Computed values

compound & space group & case & functional & remark & result \\
\hline
tetragonal ZrO₂ (P42/nmc) whose O sites are 3.12% vacant, uncompensated & - & clamped to the polar phase's (001) plane at -2% biaxial strain, in its own lowest orientation, Zr32O62 cell & r²SCAN+rVV10 & - & Q_Bader(Zr), mean 2.62 e; Q_Bader(O), mean -1.35 e \\
antipolar orthorhombic (Pbca) HfO2 with Zr on 25% of the cation sites, with the dopants filling adjacent cation planes in turn, normal to the polar phase's c axis & - & stress-free, Hf24Zr8O64 cell & r²SCAN+rVV10 & - & Q_Bader(Zr), mean 2.69 e; Q_Bader(Hf), mean 2.73 e; Q_Bader(O), mean -1.36 e \\
tetragonal-phase ZrO₂ with space group P42/nmc & - & clamped to the polar phase's (011) plane at 0% biaxial strain, in its own lowest orientation & r²SCAN+rVV10 & - & Q_Bader(Zr), mean 2.70 e; Q_Bader(O), mean -1.35 e \\
monoclinic (P21/c) HfO2 with Zr on 50% of the cation sites, with the dopants filling adjacent cation planes in turn, normal to the polar phase's b axis & - & stress-free, Hf16Zr16O64 cell & r²SCAN+rVV10 & - & Q_Bader(Zr), mean 2.68 e; Q_Bader(Hf), mean 2.72 e; Q_Bader(O), mean -1.35 e \\
O-deficient, N-doped tetragonal ZrO₂ (P42/nmc) with 3.12% N on anion sites and 1.56% compensating vacancies on O sites & - & clamped to the polar phase's (111) plane at +2% biaxial strain, in its own lowest orientation, Zr32O61N2 cell & r²SCAN+rVV10 & the tetragonal cell is distorted, and is tetragonal only on average & Q_Bader(Zr), mean 2.68 e; Q_Bader(O), mean -1.35 e; Q_Bader(N), mean -1.75 e \\
zirconium-substituted P21/c HfO₂ (75% of cation sites) with the dopants filling adjacent cation planes in turn, the planes stacked along the polar phase's b axis & - & stress-free, Zr24Hf8O64 cell & r²SCAN+rVV10 & - & Q_Bader(Zr), mean 2.68 e; Q_Bader(Hf), mean 2.72 e; Q_Bader(O), mean -1.35 e \\
ZrB₂ (zirconium diboride) & #191 & - & DFT-r2SCAN & - & mean net Bader charge per Zr atom 1.62 e; mean net Bader charge per B atom -0.81 e \\
polar orthorhombic (Pca21) ZrO2 with N on 3.12% of the anion sites and H on 3.12% of the anion sites & - & stress-free, Zr32O60N2H2 cell & r²SCAN+rVV10 & - & Q_Bader(Zr), mean 2.67 e; Q_Bader(O), mean -1.35 e; Q_Bader(N), mean -1.68 e; Q_Bader(H), mean -0.65 e \\
polar orthorhombic (Pca21) ZrO2 with N on 6.25% of the anion sites and compensating vacancies on 3.12% of the O sites & - & stress-free, Zr32O58N4 cell & r²SCAN+rVV10 & the polar phase is strongly distorted; a more distorted form of the stress-free polar phase is lower & Q_Bader(Zr), mean 2.66 e; Q_Bader(N), mean -1.73 e; Q_Bader(O), mean -1.35 e \\
baddeleyite-type (P21/c) ZrO₂ with 1.56% of O sites left empty and no charge compensation of the vacancies & - & clamped to the polar phase's (111) plane at +2% biaxial strain, in its own lowest orientation, Zr32O63 cell & r²SCAN+rVV10 & - & Q_Bader(Zr), mean 2.64 e; Q_Bader(O), mean -1.34 e \\